Simulation summary

| Crystal | Space group | Case | Functional | Total spin magnetic moment of the cell [μ_B] | Largest local magnetic moment (spin contribution) [μ_B] |
|---|---|---|---|---|---|
| KSbP2O8 | R-3 | As substituting for O (4-fold site), 1 in 32 | r2SCAN | 1 | 0.344 |